MgTa2S4 (Imm2), at 8 GPa / TPSSh / calculated lowest direct bandgap 0.974 eV
C$_{4}$Cl$_{3}$CoO$_{4}$Sn (No. 146) / DD-RSH-CAM / calculated lowest direct bandgap 7.029 eV
LiGaCl3Br (P1) / PBEsol+D3(BJ) / calculated lowest direct bandgap 4.317 eV
La$_{2}$SiO$_{5}$ (lanthanum monosilicate) (No. 15), (001) biaxial strain, ε = +1.5% / HSE12s / calculated lowest direct bandgap 5.771 eV / hole eff. mass (directional harmonic avg.) 1.903 m0
Cd$_{5}$MgTe$_{5}$S (No. 8), fixed Ca$_{5}$MgTe$_{5}$S cell / r2SCANh / calculated lowest direct bandgap 1.201 eV
Y$_{3}$In$_{3}$Se$_{2}$S$_{4}$ (No. 1) / DFT-LDA / calculated lowest direct bandgap 0.964 eV
Cd$_{4}$HfSiO$_{8}$ (No. 10) / DD-RSH-CAM / calculated lowest direct bandgap 3.649 eV
CaTl$_{2}$I$_{4}$ (calcium thallium iodide) (No. 12) / HSEsol / calculated lowest direct bandgap 3.777 eV / hole eff. mass (directional harmonic avg.) 1.532 m0
Fe-Ga-Al compound FeGaAl (No. 107), under an applied pressure of 8 GPa / hybrid DFT (HSE06) / calculated lowest direct bandgap 1.548 eV
C$_{12}$H$_{6}$Se$_{6}$ (No. 15), under an applied pressure of 8 GPa / BEEF-vdW (remark: doubtful: the cell isn't fully relaxed) / calculated lowest direct bandgap 0.586 eV
Cs2KYBr6 (Fm-3m, #225) / hybrid DFT (HSE06) / calculated lowest direct bandgap 5.465 eV
Cd$_{2}$Hg$_{3}$Te$_{5}$ (cadmium mercury telluride) (No. 119) / hybrid DFT (HSE06) / calculated lowest direct bandgap 0.465 eV